Calculated properties

1. amorphous In-Ga oxide (In:Ga = 2:1), O atom (bonded to 3 In and 1 Ga; 3.39 Å from the defect) at an O vacancy (charge +2; the missing O was bonded to 4 In; nearest metals In at 2.1 Å, In at 2.2 Å, In at 2.4 Å, In at 2.7 Å and In at 3.2 Å): DFT-r2SCAN (remark: such values missed their lab check; a learned potential made the glass) nuclear quadrupole coupling constant C_Q of ¹⁷O 1.04 MHz, quadrupolar asymmetry 0.40
2. gaseous Si(OEt)4, name: tetraethoxysilane (TEOS): G0W0@ωB97X-D3(BJ)//ωB97X-D3(BJ) vertical ionization energy from occupied level 7 (counted from the HOMO, degenerate levels as one) 13.6 eV, vertical ionization energy from occupied level 8 (counted from the HOMO, degenerate levels as one) 13.8 eV, vertical ionization energy from occupied level 9 (counted from the HOMO, degenerate levels as one) 14.4 eV, vertical ionization energy from occupied level 10 (counted from the HOMO, degenerate levels as one) 15.0 eV, vertical ionization energy from occupied level 11 (counted from the HOMO, degenerate levels as one) 15.6 eV, vertical ionization energy from occupied level 12 (counted from the HOMO, degenerate levels as one) 15.8 eV
3. alpha-Al2O3 (R-3c), Ga on Al's site next to La on Al's site, in its lowest form at each charge: DFT-HSE06 (remark: not checked against measurements) lowest of the three principal elastic dipole components, charge -2, Fermi level pinned to the VBM (positive = lattice dilation) 21.6 eV, middle eigenvalue of the elastic dipole tensor, charge state -2, E_F at the valence band maximum (positive for lattice expansion) 64.1 eV, largest eigenvalue of the defect force-dipole tensor at charge -2, with the Fermi level at the valence band edge (positive when the defect expands the lattice) 72.8 eV
4. second transition state in the aqueous oxidation of the Si-Ge bond of Si(OH)₂F-GeH₃ (a cluster model of SiGe) by H₂O₂, 3 further explicit waters, etchant at 1 mol/L, multistep oxidation; at this point: Ge-O forms, Si-Ge breaks, O-O breaks and H transfer: B3LYP-D4/C-PCM distance between the central Si and the leaving Ge 2.501 Å, imag. freq. (abs. value) 472 cm-1
5. adsorbed CCHC on Ir(100): optB88-vdW//rev-vdW-DF2 (remark: the same calculation in rev-vdW-DF2 missed its lab check) formation energy referenced to gas-phase CH₄ and H₂ 3.87 eV
6. amorphous indium gallium zinc oxide with an atomic ratio of In:Ga:Zn = 5:1:6, O atom (bonded to 3 In and 1 Zn at 2.01 to 2.55 Å), undefected host, quenched structure no. 6: DFT-r2SCAN (remark: such values missed their lab check; a learned potential made the glass) nuclear quadrupole coupling constant C_Q of ¹⁷O 1.03 MHz, quadrupolar asymmetry 0.50
7. orthorhombic ZrAl (Cmcm), C–vacancy defect pair (Cᵢ–V_{Al}), in a hole beside the vacant site: DFT-r2SCAN (remark: not checked against measurements) formation energy relative to that of off-center C on Al's site -0.17 eV, relative formation energy of C (most stable site = 0) under extreme Zr-rich conditions, at which a native defect forms at no energy cost 1.39 eV, relative formation energy of C (most stable site = 0) under extreme Al-rich conditions, at which a native defect forms at no energy cost 2.73 eV, defect formation energy relative to the lowest-energy C site, with chemical potentials halfway between their extremes 2.06 eV
8. aqueous cleavage of the Si-O bond of Si(CH₂OH)(OH)₂-OSiH₃ (a cluster model of a low-k film or a silane's monolayer) by HF with H₃O⁺, associative route in 1 M pre-associated etchant with 3 extra explicit solvent waters: ωB97M-V/C-PCM//B3LYP-D4 (remark: this method missed its lab check) Gibbs free energy of the reactant complex relative to the separated reactants at 25 °C 12.8 kJ/mol, first transition-state free energy with respect to infinitely separated reactants (silicon–fluorine bond formation and hydrogen transfer, 25 °C) 53.3 kJ/mol, ΔG of the first intermediate (adduct) vs. separated reactants at 25 °C 44.3 kJ/mol, relative Gibbs energy of the adduct INT2 (25 °C, separated reactants as zero) 21.0 kJ/mol, Gibbs free energy change from the separated reactants to the product complex at 25 °C 4.6 kJ/mol
9. rutile titania, Mg–vacancy defect pair (Mg_{Ti}–V_{O}), charge -1, spin 1/2, about C1 symmetry, nucleus: Mg with 5 O at 1.95 to 2.04 Å, part of the defect, 3.38 Å from the atom with the most spin: DD-PBE0 on HSE06 geometries (remark: the isotropic part lacks core polarization) A_iso(²⁵Mg) -0.02 MHz, b(²⁵Mg) = (A∥ − a)/2 -0.08 MHz
10. 1L TaOClBr (NbOI₂ prototype) with alternating Cl and Br bridges and Cl-bridged metal dimers, relaxed from a polar start: PBEsol with spin-orbit coupling (remark: not checked against measurements; it has no polar well) calculated E_g 0.80 eV
11. Nb_6 on α-cristobalite SiO₂(101) with 4.9 F/nm²: r2SCAN+rVV10 (remark: this method missed its lab check; reactions weren't searched for, so a lower one may exist) ΔE (surface-bond-breaking vs lowest-energy intact configuration) -1.21 eV
12. hydrogenated amorphous SiC with 42 atomic percent hydrogen (simulated as Si₄₀C₄₄H₆₀), reaction Si-Si + HBr → Si-Br + H-Si of one molecule with one Si-Si bond, local environment of one typical 2.31 Å bond: 1 H, 2 C and 1 Si around the attacked Si, 2 C and 2 Si around the departing Si, with angles of 103°, 113° and 114° to the bond at the latter: PBE0-D3(BJ) on r2SCAN+rVV10 geometries (remark: not checked against measurements; the glass is a bond-switching model) reactant complex energy with respect to the isolated molecule and the empty glass 0.21 eV